Calculated properties

Q: What does BEEF-vdW on rev-vdW-DF2 geometries give for an ordered monolayer of the thiol C6H6S (R-SH → RS* + ½ H2, R = phenyl) on bare Mo(110) surface (remark: not checked against measurements; a small difference, which magnifies errors)?
A: The reaction energy per additional molecule as coverage goes from 3.58 to 4.09 nm⁻² (negative if favourable) is -2.8 eV and the reaction energy per additional molecule as coverage goes from 4.09 to 4.77 nm⁻² (negative if favourable) is -2.1 eV.

Q: What does r²SCAN+rVV10 give for an inhibitor layer of butanal (bound by butanal → C4H8O*, opening a bond of the surface) on amorphous Si3N4 with 4.3 NH2 and 4.3 NH per nm² (1.16 nm² cell) (remark: this method missed its lab check on layers' densities and losses; one more molecule would fit; one patch of a glass that a learned potential made; the slab has a lower form; this layer may not form)?
A: The differential adsorption reaction energy per molecule, 0 → 0.9 molecules/nm² (negative = exothermic) is -1.64 eV and the differential adsorption reaction energy per molecule, 0.9 → 1.7 molecules/nm² (negative = exothermic) is -1.00 eV.

Q: What does rev-vdW-DF2 give for an ordered monolayer of the amine C18H39N (R-NH2 → RNH2*, R = octadecyl) on bare Cu(100) (remark: not checked against measurements; a small difference, which magnifies errors; at one density or more, not every molecule is bonded to the surface)?
A: The reaction energy per additional molecule as coverage goes from 4.51 to 5.26 nm⁻² (negative if favourable) is -2.2 eV.

Task: estimate the rev-vdW-DF2//r²SCAN+rVV10 result for an inhibitor layer of aniline (bound by aniline + F* → C6H6N* + HF) on non-crystalline SiO2 with an areal fluorine density of 4.1 atoms nm⁻² (1.45 nm² cell) (remark: r2SCAN+rVV10 missed its lab check on layers' densities and losses; one patch of a glass that a learned potential made; the slab has a lower form; this layer may not form).
Answer: differential adsorption reaction energy per molecule, 0 → 0.7 molecules/nm² (negative = exothermic) 0.58 eV, differential adsorption reaction energy per molecule, 0.7 → 1.4 molecules/nm² (negative = exothermic) 0.31 eV, differential adsorption reaction energy per molecule, 1.4 → 2.1 molecules/nm² (negative = exothermic) 0.49 eV and differential adsorption reaction energy per molecule, 2.1 → 2.8 molecules/nm² (negative = exothermic) 0.53 eV

Task: estimate the HSE06-D3(BJ)//r²SCAN+rVV10 result for an inhibitor layer of methanethiol (bound by MeSH + OH* → CH3S* + H2O) on amorphous Al2O3 with 7.2 OH per nm² (1.11 nm² cell) (remark: r2SCAN+rVV10 missed its lab check on layers' densities and losses; one patch of a glass that a learned potential made; the full layer is unfavourable at 200 °C and 100 Pa; the slab has a lower form).
Answer: differential adsorption reaction energy per molecule, 3.6 → 4.5 molecules/nm² (negative = exothermic) 0.09 eV and differential adsorption reaction energy per molecule, 4.5 → 5.4 molecules/nm² (negative = exothermic) 0.51 eV

Q: What does optB88-vdW on rev-vdW-DF2 geometries give for an ordered monolayer of the phosphonic acid C4H11O3P (R-PO(OH)2 → RPO3H* + ½ H2, R = butyl) on bare Ru(0001) (remark: not checked against measurements; a small difference, which magnifies errors)?
A: The reaction energy per additional molecule as coverage goes from 3.17 to 3.97 nm⁻² (negative if favourable) is -2.5 eV and the reaction energy per additional molecule as coverage goes from 3.97 to 4.54 nm⁻² (negative if favourable) is -2.9 eV.

Task: estimate the r²SCAN+rVV10 result for an inhibitor layer of butanethiol (bound by BuSH + OH* → C4H9S* + H2O) on hydroxylated monoclinic ZrO2(-111), with 4.5 bridging OH per nm² (1.33 nm² cell) (remark: this method missed its lab check on layers' densities and losses).
Answer: differential adsorption reaction energy per molecule, 0 → 0.8 molecules/nm² (negative = exothermic) -0.37 eV, differential adsorption reaction energy per molecule, 0.8 → 1.5 molecules/nm² (negative = exothermic) -0.34 eV, differential adsorption reaction energy per molecule, 1.5 → 2.3 molecules/nm² (negative = exothermic) -0.37 eV, differential adsorption reaction energy per molecule, 2.3 → 3 molecules/nm² (negative = exothermic) 0.09 eV and differential adsorption reaction energy per molecule, 3 → 3.8 molecules/nm² (negative = exothermic) 0.24 eV

Task: estimate the r²SCAN+rVV10 on rev-vdW-DF2 geometries result for an ordered monolayer of the phosphonic acid C12H11O3P (R-PO(OH)2 → RPO3H* + H*, R = biphenyl-4-yl, H* on a surface anion) on bare anatase TiO2(101) (remark: not checked against measurements; a small difference, which magnifies errors).
Answer: reaction energy per additional molecule as coverage goes from 2.58 to 3.45 nm⁻² (negative if favourable) -3.1 eV

Q: What does rev-vdW-DF2//r²SCAN+rVV10 give for an inhibitor layer of butanal (bound by butanal → C4H7O* + ½ H2) on bare Pt(111) (1.67 nm² cell) (remark: r2SCAN+rVV10 missed its lab check on layers' densities and losses)?
A: The differential adsorption reaction energy per molecule, 0 → 0.6 molecules/nm² (negative = exothermic) is -1.18 eV, the differential adsorption reaction energy per molecule, 0.6 → 1.2 molecules/nm² (negative = exothermic) is -1.12 eV, the differential adsorption reaction energy per molecule, 1.2 → 1.8 molecules/nm² (negative = exothermic) is -1.18 eV, the differential adsorption reaction energy per molecule, 1.8 → 2.4 molecules/nm² (negative = exothermic) is -1.11 eV, the differential adsorption reaction energy per molecule, 2.4 → 3.6 molecules/nm² (negative = exothermic) is -1.21 eV and the differential adsorption reaction energy per molecule, 3.6 → 4.2 molecules/nm² (negative = exothermic) is -1.14 eV.

Q: What does r²SCAN+rVV10 on rev-vdW-DF2 geometries give for an ordered monolayer of the phosphonic acid C6H7O3P (R-PO(OH)2 → RPO3H* + H*, R = phenyl, H* on a surface anion) on bare (001) surface of the monoclinic polymorph of HfO2 (remark: not checked against measurements; a small difference, which magnifies errors; at one density or more, includes a rearrangement of the surface; at one density or more, protons moved, so the layer isn't quite the equation's product)?
A: The reaction energy per additional molecule as coverage goes from 2.53 to 3.79 nm⁻² (negative if favourable) is -3.1 eV.

Task: estimate the optB88-vdW on rev-vdW-DF2 geometries result for an ordered monolayer of the phosphonic acid C4H11O3P (R-PO(OH)2 → RPO3H* + ½ H2, R = butyl) on bare Ta(110) (remark: not checked against measurements; a small difference, which magnifies errors).
Answer: reaction energy per additional molecule as coverage goes from 3.72 to 4.35 nm⁻² (negative if favourable) -4.2 eV

Q: What does r²SCAN+rVV10 on rev-vdW-DF2 geometries give for an ordered monolayer of the alkyne C12H5F17 (R-C≡CH → RCC* + ½ H2, R = 1H,1H,2H,2H-perfluorodecyl) on bare W(110) surface (remark: not checked against measurements; a small difference, which magnifies errors)?
A: The reaction energy per additional molecule as coverage goes from 2.36 to 2.83 nm⁻² (negative if favourable) is -4.6 eV and the reaction energy per additional molecule as coverage goes from 2.83 to 3.54 nm⁻² (negative if favourable) is -5.9 eV.

Task: estimate the optB88-vdW//r²SCAN+rVV10 result for an inhibitor layer of trimethoxy(propyl)silane (bound by Si(nPr)(OMe)3 → SiC5H13O2* + CH3O*) on clean (001) surface of C54-type TiSi2 (1.57 nm² cell) (remark: r2SCAN+rVV10 missed its lab check on layers' densities and losses; sensitive to the site; the slab has a lower form).
Answer: differential adsorption reaction energy per molecule, 0 → 0.6 molecules/nm² (negative = exothermic) -2.73 eV, differential adsorption reaction energy per molecule, 0.6 → 1.3 molecules/nm² (negative = exothermic) -2.87 eV and differential adsorption reaction energy per molecule, 1.3 → 1.9 molecules/nm² (negative = exothermic) -1.55 eV

Q: What does BEEF-vdW on rev-vdW-DF2 geometries give for an ordered monolayer of the amine C18H39N (R-NH2 → RNH2*, R = octadecyl) on bare TiN(100) (remark: not checked against measurements; a small difference, which magnifies errors)?
A: The reaction energy per additional molecule as coverage goes from 3.20 to 3.74 nm⁻² (negative if favourable) is -1.4 eV and the reaction energy per additional molecule as coverage goes from 3.74 to 4.48 nm⁻² (negative if favourable) is -2.2 eV.

Q: What does optB88-vdW//r²SCAN+rVV10 give for an inhibitor layer of butanal (bound by butanal + H* → C4H9O*) on 2×1-reconstructed Si(100) with both atoms of each dimer terminated by one H apiece (1.18 nm² cell) (remark: r2SCAN+rVV10 missed its lab check on layers' densities and losses; this layer may not form)?
A: The differential adsorption reaction energy per molecule, 5.1 → 5.9 molecules/nm² (negative = exothermic) is -1.75 eV and the differential adsorption reaction energy per molecule, 5.9 → 6.8 molecules/nm² (negative = exothermic) is -1.44 eV.

Q: What does r²SCAN+rVV10 on rev-vdW-DF2 geometries give for an ordered monolayer of the sulfonic acid C4H10O3S (R-SO3H → RSO3* + H*, R = butyl, H* on a surface anion) on bare (111) surface of Cu2O (remark: not checked against measurements; a non-stoichiometric surface may be more stable; a small difference, which magnifies errors; at one density or more, not every molecule is bonded to the surface; at one density or more, protons moved, so the layer isn't quite the equation's product; at one density or more, includes a rearrangement of the surface)?
A: The reaction energy per additional molecule as coverage goes from 3.23 to 4.84 nm⁻² (negative if favourable) is -1.0 eV.

Q: What does BEEF-vdW on rev-vdW-DF2 geometries give for an ordered monolayer of the thiol C12H26S (R-SH → RS* + H*, R = dodecyl, H* on a surface anion) on bare rutile SnO2(110) (remark: not checked against measurements; sensitive to the slab's thickness; a small difference, which magnifies errors; at one density or more, the slab's gap closes, so charge may pass between its sides)?
A: The reaction energy per additional molecule as coverage goes from 3.11 to 4.66 nm⁻² (negative if favourable) is 0.0 eV.